Computed values

Calculations on the (0001) surface plane of gallium germanium telluride (space group R-3m) with DFT (r2SCAN) yield an ionization energy of 5.17 eV. With DFT (r2SCAN), we obtain for Na3ErV2O8 (space group P21/c) an electronic permittivity by r2SCAN of 3.25. With hybrid DFT (HSE06), we obtain for Li3Zn2SbO6 (space group C2/m) a magnetic moment of 0.00 μB per atom. With DFT (r2SCAN), we obtain for AuNaTe (space group P63/mmc) a bulk modulus of 36 GPa. Calculations on W3V8Ti (space group P3m1) with DFT (r2SCAN) yield a formation energy of -0.04 eV per atom. Calculations on ZnTiN2 (space group Pna21) with the study of doping limits (r²SCAN, against HSE06's band edges) yield a n-type doping limit below the conduction-band bottom of 0.91 eV, a p-type doping limit above the valence-band top of 1.55 eV and a higher doping limit of 1.55 eV. Calculations on O3-type sodium thiochromite (space group R-3m) with r²SCAN+rVV10 yield a shear modulus of 45 GPa and a Young's modulus of 111 GPa. With DFT (r2SCAN), we obtain for Mo2CrB2 (space group P4/mbm) a formation energy of -0.43 eV per atom. Calculations on TiAg15 (space group Pmmm) with DFT (r2SCAN) yield a magnetic moment of 0.00 μB per atom. With DFT (r2SCAN), we obtain for ThCaN2 (space group R-3m) a density of 7.40 g/cm³, an energy above competing phases of 14 meV/atom and a cohesive energy of 6.03 eV/atom. Calculations on the (1 0 1) surface plane of GaY2As (space group Cmcm) with RPBE (remark: on (101), C next to Ga, O to Ga and Y) yield an energy of CO2's fragments side by side in RPBE of -1.21 eV. Calculations on Cu2AgSbSe4 (space group I-42m) with hybrid DFT (HSE06) yield a theoretical band gap of 0.29 eV.